Calculations on CH3CH2C(O)CHCCHC* + O* -> CH3CHC(O)CHCCHC* + OH* on Ru (0001) with optB88-vdW//rev-vdW-DF2 (remark: the same calculation in rev-vdW-DF2 missed its lab check; the barrier may be too low, as DFT didn't follow the whole path) yield an activation barrier from the separately adsorbed reactants of 1.25 eV.
Calculations on ZrS<sub>2</sub> on GaSe (antiparallel heterobilayer, AbbA CbA stacking) (sites lettered from the bottom, anions in capitals, strained to a common lattice) with rev-vdW-DF2 (remark: not checked against measurements; sensitive to the choice of valence shells) yield an energy relative to AbbA BaC stacking of -16.34 meV per unit cell and an interlayer spacing between the facing atomic planes of 3.032 Å.
Calculations on a free-standing (101) film of 8 cation layers cut from polar orthorhombic (Pca21) HfO2 (polar axis c, with 4 H2O taken up on each face per 36 Å² cell) with r²SCAN+rVV10 (remark: not checked against measurements; it may have no barrier to the lower form; only metastable) yield an effective coordination number in cation layer 7 (counted from the polarization's positive face) of 6.7 and an effective coordination number in cation layer 8 (counted from the polarization's positive face) of 6.5.
With B2GP-PLYP-D3(BJ)//ωB97X-D3(BJ), we obtain for the gas-phase dissociative electron attachment e⁻ + InH2(hmds) → InH2 + hmds⁻ (hmds: bis(trimethylsilyl)amido) (remark: not checked against measurements) a thermochemical threshold energy at 0 K of 1.06 eV.
Calculations on Ru on Ga's site in zinc-blende GaAs in F-43m (net spin 0 μB at charge +1 and 1 μB at charge 0) with HISS + one-dimensional multiphonon theory with HSE06 coupling (remark: other routes probably dominate; such values missed their lab check badly, and real capture can be far faster) yield a direct multiphonon capture cross-section at 300 K (hole capture at charge 0) of 4.8e-18 cm².
Calculations on an interstitial Cu atom in organosilicate glass (SiCOH) with a single methyl group per Si (charge +1, mean over cells' lowest sites) with DFT (r2SCAN) (remark: the glass is a bond-switching model) yield a Bader charge of Cu of 0.72 e and a net spin moment of 0 μB.
Calculations on a Fe substitutional on Al in sapphire (Al<sub>2</sub>O<sub>3</sub>) (charge 0, spin 5/2, about C3 symmetry, nucleus: O with 3 Al at 1.85 to 1.97 Å and 1 Fe at 2.07 Å, 2.07 Å from the atom with the most spin, mean of 3 alike) with hybrid DFT (HSE06) yield an isotropic ¹⁷O hyperfine coupling a of -9.96 MHz, an axial ¹⁷O hyperfine coupling b (A∥ = a + 2b) of -3.17 MHz, a quadrupole coupling eQVzz/h of ¹⁷O of 2.40 MHz, a field-gradient asymmetry η of 0.45, a net spin on the atom (in its Voronoi cell) of 0.088 electrons and a net s spin on the atom (in its PAW sphere) of 0.006 electrons.
Calculations on CH3CCHCCH2 adsorbed on Ni/Si-terminated NiSi(111) with rev-vdW-DF2 yield a net Bader charge on the adsorbate of -2.06 e, a work function change on adsorption (one adsorbate per 1.16 nm²) of -0.63 eV and a highest harmonic wavenumber of the adsorbate of 2982 cm-1.
Calculations on the (CH<sub>3</sub>)<sub>3</sub>CN* adlayer on hexagonal MoSi<sub>2</sub>(10-11) (Si termination) (1.78 nm² cell) with r²SCAN+rVV10//rev-vdW-DF2 (remark: not checked against measurements) yield a mean formation energy per adsorbate (3.9 per nm², against CH4(g), NH3(g) and H2(g)) of 2.54 eV.
With DFT (r2SCAN), we obtain for the Σ53 (6-41)[11-2] symmetric tilt grain boundary in CsCl-type RuAl (remark: not checked against measurements) a work of separation of 3.58 J/m².
With DFT (r2SCAN), we obtain for an O atom (bonded to 3 In and 1 Zn; 3.32 Å from the defect) at an O vacancy (charge 0; the missing O was bonded to 1 In and 3 Zn; nearest metals In at 1.5 Å, Zn at 1.7 Å, Zn at 2.4 Å, Zn at 2.4 Å and In at 3.4 Å) in amorphous ternary oxide containing indium and zinc in a mole ratio of 1 to 1 (remark: such values missed their lab check; a learned potential made the glass) a quadrupole coupling C_Q of ¹⁷O of -1.98 MHz and a field-gradient asymmetry η of 0.38.
With r²SCAN+rVV10, we obtain for O substituting for N at the 180° domain wall on (10-10) in wurtzite AlN (the zigzag inversion boundary IDB*, at +2% biaxial strain across the polar axis, charge +1, one defect per 93 Å² of wall, wall moving held flat) (remark: not checked against measurements; uncorrected for its images' field, which can attract the wall) a barrier for the wall to step through the defect (easier direction) of 2.362 eV, a barrier for the wall to step through the defect (harder direction) of 2.542 eV, a highest overall climb for the wall to pass the defect (easier direction) of 2.645 eV and a highest overall climb for the wall to pass the defect (harder direction) of 2.660 eV.
Calculations on the gas-phase reaction Hf(CH3)2Cp2 + Si(OH)(OSiH3)3 → Hf(OSi(OSiH3)3)(CH3)Cp2 + CH4 (second reactant: a molecular model of a lone silanol; surface modeled: silica) with transition-state theory with Eckart tunneling on r²SCAN-D4//ωB97X-D3(BJ) (remark: not checked against measurements; overstated, as the saddle lies below the reactants) yield a log10 of the rate constant in cm³ molecule⁻¹ s⁻¹ (100 °C, high-pressure limit) of -18.5, a log10 of the rate constant in cm³ molecule⁻¹ s⁻¹ (200 °C, high-pressure limit) of -18.5, a log10 of the rate constant in cm³ molecule⁻¹ s⁻¹ (300 °C, high-pressure limit) of -18.4 and a log10 of the rate constant in cm³ molecule⁻¹ s⁻¹ (400 °C, high-pressure limit) of -18.4.
Calculations on the silyl-transfer reaction SiH<sub>2</sub>Cl<sub>2</sub> + SiH<sub>4</sub> → SiH<sub>3</sub>SiHCl<sub>2</sub> + H<sub>2</sub> in the gas phase with PW6B95-D3(BJ)//ωB97X-D3(BJ) (remark: not checked against measurements) yield an activation enthalpy at 298 K (from separated reactants, singlet path) of 262.5 kJ/mol.
Calculations on monoclinic (P21/c) HfO2 with N on 3.12% of the anion sites and compensating vacancies on 1.56% of the O sites (stress-free, Hf32O61N2 cell) with hybrid DFT (HSE06) (remark: not checked against measurements) yield a calculated band gap (counting any defect levels) of 5.06 eV.
With transition-state theory on rev-vdW-DF2//r²SCAN+rVV10, we obtain for tricarbonyl(trimethylenemethane)ruthenium adsorbed on a full inhibitor layer of acetic acid (bound by AcOH + OH* → C2H3O2* + H2O; 4.1 per nm²) on amorphous TiO2 with 4.1 OH per nm² (1.46 nm² cell) (remark: not checked against measurements; one patch of a glass that a learned potential made; with estimated vibrations) a Arrhenius activation energy of molecular desorption (250 °C) of 0.57 eV, a log10 of the rate constant of molecular desorption in s⁻¹ (150 °C) of 10.8, a log10 of the rate constant of molecular desorption in s⁻¹ (250 °C) of 12.1 and a log10 of the rate constant of molecular desorption in s⁻¹ (350 °C) of 12.9.
With r²SCAN+rVV10 on rescaled rev-vdW-DF2 geometries, we obtain for Mo(110) with one Mo atom 2.1 Å below the surface replaced by Ta (remark: the same calculation in rev-vdW-DF2 missed its lab check on pure metals) a substitution energy (Ta taken from solid Ta, Mo returned to solid Mo) of -0.55 eV and a segregation energy (from the like site 4.4 Å deep, negative if this site is favored) of 0.03 eV.
Calculations on the aqueous equilibrium [Ge(OH)5]⁻ + C2H5NO2 ⇌ [Ge(C2H4NO2)(OH)4]⁻ + H2O (ligand, in any protonation state: glycinate) with r²SCAN-D4/SMD//B3LYP-D4 with 12 explicit outer waters (remark: not checked against measurements, and ωB97M-V/SMD's mean absolute error on binding constants is 1.8 log units) yield a log10 of the equilibrium constant at 25 °C of 4.6.
With scalar-relativistic MP2, we obtain for an isolated pair of neutral Ge and Xe atoms (lowest electronic state found, relative to the separate atoms) (remark: not checked against measurements) an interaction energy (1.3 Å apart) of 62.38 eV, an interaction energy (1.4 Å apart) of 43.33 eV, an interaction energy (1.5 Å apart) of 30.14 eV, an interaction energy (1.6 Å apart) of 20.95 eV, an interaction energy (1.8 Å apart) of 10.06 eV and an interaction energy (2 Å apart) of 4.739 eV.
With hybrid DFT (HSE06), we obtain for Pd on Pt's site beside a vacancy of Se in free-standing monolayer 1T-PtSe2 a most stable charge with Fermi level in mid gap of 0.00 e, a highest stable charge of 1 e and a lowest stable charge of -1 e.
Calculations on the gas-phase dissociation GaCl2(NSi2H6)⁺ → GaCl2 + NSi2H6⁺ (rearranged) with ωB97M-V//ωB97X-D3(BJ) (remark: not checked against measurements) yield a dissociation energy at 0 K of 0.23 eV.
With r²SCAN with HSE06 band edges, we obtain for a Hf substitutional on W in WO<sub>3</sub> in P2<sub>1</sub>/c, No. 14 (with the pure elements as reservoirs) (remark: not checked against measurements) a formation energy with Fermi level in mid gap of -0.49 eV and a most stable charge with Fermi level in mid gap of -2 e.
With scalar-relativistic CCSD(T), we obtain for the Cd + Hg system (two neutral atoms in free space) (lowest electronic state found, classical scattering by the repulsive part of the potential, by centre-of-mass energy) (remark: not checked against measurements) a momentum-transfer cross section (at 100 eV) of 5.89 Å² and a momentum-transfer cross section (at 300 eV) of 3.83 Å².
With ωB97M-V//ωB97X-D3(BJ), we obtain for the gas-phase fragmentation of ZnF(NH<sub>2</sub>)⁺ to F⁺ and neutral Zn(NH<sub>2</sub>) (remark: not checked against measurements) a dissociation energy at 0 K of 13.22 eV.
With r²SCAN ΔSCF on r²SCAN+rVV10 geometries, we obtain for a C atom (bonded to 3 H and Si; one of 3 alike) of intact adsorbed SiMe3(OMe) on dehydrated a-SiO<sub>2</sub> surface carrying free OH groups (1.4 per nm²) alongside strained, exposed Si atoms (coverage 0.69 per nm²) (remark: not checked against measurements; one small patch, and a learned potential made the glass; the surface is metastable, as it has a lower form) a core-level C 1s binding-energy shift (relative to C bonded to 3 H and Si in gaseous SiMe3(OMe)) of 0.90 eV, an initial-state part of the C 1s shift (relative to C bonded to 3 H and Si in gaseous SiMe3(OMe)) of 1.63 eV and a final-state (screening) part of the C 1s shift (relative to C bonded to 3 H and Si in gaseous SiMe3(OMe)) of -0.73 eV.
Calculations on gaseous ReH3⁻ (quartet, anion of: rhenium trihydride) with ωB97X-D3(BJ) (remark: the ion may have a lower form) yield a shortest Re-H distance (center to ligand) of 1.693 Å, a longest Re-H distance (center to ligand) of 1.808 Å, a smallest H-Re-H angle of 69 degrees and a largest H-Re-H angle of 145 degrees.
Calculations on the reaction H(surface) + 1/2 Cl2(g) → Cl(surface) + 1/2 H2(g) on partially Cl-substituted Si(100)-(2×1):H (one H per dimer atom, 5.1 H nm⁻² exchanged for Cl) (1.18 nm² cell) with RPBE//r²SCAN+rVV10 (remark: r2SCAN+rVV10 missed its lab check on metals) yield a mean reaction energy (from zero up to this coverage) of -1.50 eV.
With hybrid DFT (HSE06), we obtain for the complex formed by a H interstitial defect and a H interstitial defect in 2H-WSe<sub>2</sub> (2H polytype, at the measured lattice, charge 0, Ci but nearly C2h symmetry, local vibrational mode: the highest of 5, mainly a stretch of H-H) a harmonic wavenumber of 4199 cm-1.
With hybrid DFT (HSE06), we obtain for near-interfacial oxygen vacancy in the Al<sub>2</sub>O<sub>3</sub>/Si(001) system (1.4 Å into the amorphous Al2O3 from interface 1, the upper (001) face of Si against Al2O3, at a site bonded to 2 Al + 1 Si) (remark: one site in one model) a net spin moment (charge state 0) of 0.00 μB and a shortest distance across the vacancy, Al-Al (charge state 0) of 2.83 Å.
Calculations on the reaction Cl* + H* → HCl(g) (recombinative desorption) at the two atoms of one dimer (Ge-Cl and Ge-H) on otherwise H-covered Ge(001)-2×1 (2.56 nm² cell) with HSE06-D3(BJ)//r²SCAN+rVV10 (remark: not checked against measurements) yield a reaction energy (to the separated products) of 2.08 eV.
With ωB97M-V//ωB97X-D3(BJ), we obtain for CF<sub>3</sub>CF=CHF → CF<sub>3</sub>CCHF + F (gas phase) (parent molecule: (Z)-1,2,3,3,3-pentafluoropropene) (remark: not checked against measurements) a bond dissociation energy at 0 K of 5.27 eV.
Calculations on the reaction Rh(cod)(Cp)* → Rh(cyclo[CCHCHCHCH])(cod)* + H* on Rh(111) precovered with 5.1 H per nm² (1.57 nm² cell, cod: 1,5-cyclooctadiene) with r²SCAN+rVV10//rev-vdW-DF2 (remark: the same calculation in rev-vdW-DF2 missed its lab check on clean surfaces' barriers; the barrier may be too high, as the path starts above the reactants' lowest state; the slab's lower magnetic state isn't used) yield an activation barrier from the adsorbed reactant of 0.55 eV and an energy of the transition state less that on the clean surface, both relative to the gas of 0.06 eV.